We ran r2SCAN+rVV10 on the (001) Ge₂O₇Sr₃ surface [#139] and found that its ionization potential (IP) is 3.8 eV.
When the (11-20) β-Ge₃N₄ surface is calculated with r2SCAN, the ionization potential (IP) is 5.4 eV.
When a (10-12)-oriented surface of potassium sodium aluminum antimonide K₆Na₃AlSb₄ [#194] is calculated with r2SCAN+rVV10, the ionization potential (IP) is 2.8 eV.
When the (100) B1 MgTe surface is calculated with r2SCAN+rVV10, the ionization potential (IP) is 5.2 eV.
We ran r2SCAN+rVV10 on the (001) CdMoO₆Te surface [#113] and found that its ionization potential (IP) is 8.3 eV.
We ran r2SCAN on a (001)-oriented surface of powellite (CaMoO₄) and found that its ionization potential (IP) is 7.7 eV.
We ran r2SCAN on a (001)-oriented surface of cesium samarium tungsten oxide CsSmW₂O₈ [#15] (remark: 4f levels left out) and found that its ionization potential (IP) is 6.8 eV.
We ran r2SCAN on the (001) AlBrO₃Sr₂ surface [#129] and found that its ionization potential (IP) is 6.6 eV.
We ran r2SCAN+rVV10 on a (0001)-oriented surface of lanthanum uranium oxide La₆UO₁₂ [#148] and found that its ionization potential (IP) is 5.5 eV.
We ran r2SCAN+D4 on the (001) ordered GeSe₀.₈₇₅S₀.₁₂₅ surface [#2] and found that its ionization potential (IP) is 5.0 eV.
We ran r2SCAN on the (0001) alpha-Al₂O₃ surface and found that its ionization potential (IP) is 6.6 eV.
We ran r2SCAN+rVV10 on a (010)-oriented surface of magnesium cadmium telluride Mg₂CdTe₃ [#9] and found that its ionization potential (IP) is 6.0 eV.